DFT results

* Ti4GaC2S [P-6m2, no. 187]: PET-OMAD-S (machine-learned potential) formation energy -1.11 eV per atom